* monoclinic HgAuF$_5$ (C2/m, No. 12): optB86b-vdW average DOS within approximately ±0.2 eV of the Fermi level 0.455 states/eV per atom
* triclinic C$_{17}$H$_{22}$B$_{10}$ (P$\bar{1}$, No. 2), under 6 GPa pressure: r2SCAN+D3(BJ) (remark: doubtful) hole effective mass (harmonic mean over directions) 2.443 m_0
* C10H6N2O2 (P-1): r2SCAN+D3(BJ)+SOC theoretical E$_{gap}$ 2.04 eV
* monoclinic PNO$_2$Br$_6$ (C2/m, No. 12): HSE12 (remark: doubtful) effective mass of electrons 6.38 m_0